Simulation summary

| compound | system | functional | remark | segregation energy from the film's middle (negative if favorable) [eV per Hf] |
|---|---|---|---|---|
| a free-standing (110) film of 6 cation layers cut from rutile (P42/mnm) TiO2 | 2×1 cell, bare, doped with 1 Hf for Ti per 38 Å² cell, dopants in the outermost cation layer | LDA on r²SCAN+rVV10 geometries | the same calculation in r2SCAN+rVV10 missed its lab check | 0.109 |